SG4 predicts that cubic YPd₇ in Fm3̄m, #225 has a VRH Poisson's ratio of 0.352, a longitudinal wave velocity of the polycrystalline aggregate of 4.693 km s⁻¹, a transverse wave speed c_T in a polycrystalline solid of 2.243 km s⁻¹ and a Debye temperature derived from elastic moduli of 300.9 K.
HSE06 hybrid DFT gives Mg2CdO3 in C2/c (remark: doubtful: it includes the strain energy of another functional's geometry) a ΔE_f of -2.13 eV/atom.